Simulation summary

- elementary step RhCl(CO)2* → Cl* + Rh(CO)2* on an Si-terminated MnP-type RhSi(011) slab (lattice setting b < a < c) carrying 12.6 preadsorbed Si per nm², 1.58 nm² cell: rev-vdW-DF2 (remark: the saddle has no imaginary mode on a rigid slab; the search may have missed a lower arrangement of the layer; the saddle is mainly another motion than the bond's breaking) breaking Rh-Cl bond distance at the TS 2.53 Å, net Bader charge of the adsorbate at the transition state -0.82 e, E_ZPE(TS) − E_ZPE(IS) 0.00 eV
- the reaction RhCl(CO)2* + Zn* → Rh(CO)2* + ZnCl* on Rh(111) precovered with 15.9 Zn per nm², 1.01 nm² cell: rev-vdW-DF2 (remark: the barrier may be too low, as DFT didn't follow the whole path; DFT didn't follow the whole path) breaking Rh-Cl bond distance at the TS 2.67 Å, TS Cl···Zn distance (bond formation) 3.10 Å, ν‡ (magnitude of the imaginary frequency, fixed slab) 24 1/cm, net Bader charge of the adsorbate at the transition state -0.65 e